Computed values

Q: What does r2SCAN+D3(BJ) give for Mo2ReS4Se2 (space group P3m1) (remark: doubtful: it includes the strain energy of another functional's geometry)?
A: The enthalpy of formation is -0.73 eV per atom.

Task: estimate the SCAN result for HgPb2S4Sn (space group R-3m).
Answer: directionally averaged hole effective mass (harmonic mean) 0.480 m₀

Q: What does rVV10 give for C7H5P (space group Pc)?
A: The cell volume per atom is 11.8 A^3/atom.

Task: estimate the BEEF-vdW result for Ag4Au5Bi (space group P3m1) (at the lattice parameters of Au5In4Bi).
Answer: computed band-gap energy 0.00 eV

Task: estimate the DFT-PBEsol result for AlBi5Y4 (space group I4/m).
Answer: average DOS within approximately ±0.2 eV of the Fermi level 0.403 states/eV per atom

Q: What does DFT-PBEsol give for CoGe2 (space group Cmce)?
A: The elastic Debye temperature θD is 421.7 K.

Task: estimate the DFT-r2SCAN result for OSb2Yb4 (space group I4/mmm).
Answer: conduction-band effective mass 0.17 m₀

Q: What does DFT-PBEsol give for GaNiSc (space group P-62m)?
A: The cell volume per atom is 15.1 A^3/atom.

Q: What does DFT-r2SCAN give for Zr6C (space group P-31m)?
A: The elastic tensor component C33 is 183.8 GPa, the elastic tensor component C44 is 49.84 GPa, the Poisson's ratio (Voigt–Reuss–Hill average) is 0.274, the polycrystalline longitudinal sound velocity is 5.345 km/s, the aggregate shear-wave velocity VS is 2.983 km/s and the elastic Debye temperature θD is 356.9 K.

Task: estimate the PET-OMat-S (machine-learned potential) result for MnN (space group I4/mmm).
Answer: enthalpy of formation -0.28 eV per atom

Task: estimate the DFT-HSE06 result for AlGeNaSe4 (space group I-4) (at the lattice parameters of AgAlGeSe4).
Answer: computed band-gap energy 2.92 eV

Q: What does DFT-HSE06 give for ClPrS (space group P4/nmm) (shear strain of +2.4% between the [110] and [001] directions)?
A: The computed band-gap energy is 1.70 eV.

Task: estimate the DFT (LDA) result for C2Cl4N3P (space group Cmcm) (-0.75% isotropic strain within the (010) plane).
Answer: cell volume per atom 17.5 A^3/atom

Q: What does DFT-r2SCAN give for Ga2In2SeTe5 (space group P1)?
A: The directionally averaged hole effective mass (harmonic mean) is 0.261 m₀.

Q: What does DFT-PBEsol give for MoO4Zn (space group I41/a) (remark: doubtful)?
A: The cell parameter along the c axis is 11.48 Å.

Q: What does DFT-PBEsol give for Fe2CoNiB4 (space group Amm2) (+1% biaxial strain in the (010) plane, other dimensions held)?
A: The average DOS within approximately ±0.2 eV of the Fermi level is 0.394 states/eV per atom, the spin polarization ratio near the Fermi energy is -9.66 %, the largest on-site spin moment is 0.722 μB and the mean in-plane stress σ∥ (positive = tensile) is 7.109 GPa.

Task: estimate the optB88-vdW result for CuPdSrZn (space group R3m) (remark: doubtful: it includes the strain energy of another functional's geometry).
Answer: enthalpy of formation -0.44 eV per atom

Q: What does HSE06+D3 give for C4H8N2O2Se (space group P-1)?
A: The computed band-gap energy is 3.40 eV.

Task: estimate the DFT-r2SCAN result for Cd2SnS2Te (space group P-3m1) (on the lattice of Pb2SnS2Te) (remark: doubtful: the gap is so narrow that the bands may be crossed or inverted).
Answer: computed direct band gap 0.472 eV

Q: What does DD-RSH-CAM give for C4H12Cl2CoN20 (space group P4nc) (pressure: 8 GPa)?
A: The largest on-site spin moment is 0.921 μB.

Q: What does DFT-r2SCAN give for RuZrVN2 (space group R3m)?
A: The ρ_calc is 7.509 g cm⁻³, the average nearest-neighbour interatomic distance is 2.094 Å, the lattice parameter a is 3.150 Å, the cell parameter along the c axis is 20.94 Å and the average of the 3 shortest interatomic distances from the V site is 2.097 Å.

Task: estimate the N12 result for Cl2F3ISi (space group Cmce).
Answer: conduction-band effective mass 1.91 m₀

Q: What does PET-OMat-S (machine-learned potential) give for Hg4PbS5 (space group I4/mmm)?
A: The Voigt–Reuss–Hill shear modulus is 21.56 GPa, the aggregate Young's modulus Y (VRH) is 57.65 GPa, the elastic tensor component C11 is 82.15 GPa, the elastic tensor component C12 is 40.01 GPa, the elastic tensor component C13 is 47.53 GPa and the elastic tensor component C33 is 100.6 GPa.

Task: estimate the DFT-r2SCAN result for S2TiV (space group P-31m).
Answer: average DOS within approximately ±0.4 eV of the Fermi level 0.733 states/eV per atom